Calculated properties

Task: estimate the r2SCAN result for CaIrGaSn [C2/m].
Answer: volume 21 Å³/atom

Task: estimate the r2SCAN result for Y₃NiAg₂In₃ [P6̄2m].
Answer: states at the Fermi level 0.59 per eV per atom

Task: estimate the r2SCAN result for Y2CuSi3 [P6/mmm].
Answer: wavelength (dip in reflectance) 410 nm and reflectance (dip in reflectance) 41 %

Q: What does r2SCAN give for Y₅PtAg₂ [Pbam]?
A: The colour CIELAB (L*) is 77, the colour CIELAB (a*) is 2, the colour CIELAB (b*) is 9 and the colour CIELAB (C*) is 10.

Task: estimate the r2SCAN result for Pd₈Ga₂Sb [C2/m].
Answer: formation energy -0.5 eV/atom

Q: What does r2SCAN+U+rVV10 give for CsPbCrCl₆ [P312]?
A: The Curie Weiss temperature is -4.7 K.

Q: What does r2SCAN with spin–orbit coupling give for Cs₂Ag₂PbF₆ [C2/m]?
A: The valence spin splitting is 0.00 meV, the valence spin splitting coefficient α is 0.00 eV Å, the conduction spin splitting is 0.00 meV and the conduction spin splitting coefficient α is 0.00 eV Å.

Task: estimate the r2SCAN result for Cu₁₉Ge₁₆ [P1].
Answer: states at the Fermi level per eV per atom of its element (Cu 3d) 0.13, states at the Fermi level per eV per atom of its element (Ge 4s) 0.10 and states at the Fermi level per eV per atom of its element (Ge 4p) 0.45

Task: estimate the r2SCAN+rVV10 result for CsMo₃Te₃ [P6₃/m].
Answer: quadrupole coupling size (Mo) 3.66 MHz, highest NQR line (Mo) 1.06 MHz, field gradient Vzz (Te) -18.1 ×10²¹ V/m² and field gradient's asymmetry (Te) 0.74

Q: What does r2SCAN give for Mg₃Ir₅Si₂ [P4/mbm]?
A: The colour CIELAB (L*) is 77, the colour CIELAB (a*) is 0.00, the colour CIELAB (b*) is 7 and the colour CIELAB (C*) is 7.

Q: What does r2SCAN give for Sc5TiC4 [C2/m]?
A: The states at the Fermi level per eV per atom of its element (Sc 3d) is 0.22, the states at the Fermi level per eV per atom of its element (Ti 3d) is 0.35 and the states at the Fermi level per eV per atom of its element (C 2p) is 0.074.

Q: What does r2SCAN give for Au4InSnSb2 [I4/mmm]?
A: The absorption of a small sphere in water (400 to 700 nm) is 6.7 μm²/μm³ and the absorption of a small sphere in water (700 to 1350 nm) is 2.1 μm²/μm³.